According to MACE-MPA-0 (machine-learned potential), Fe3Cu4In (space group Pmmm) has a ΔEf of 0.2 eV per atom.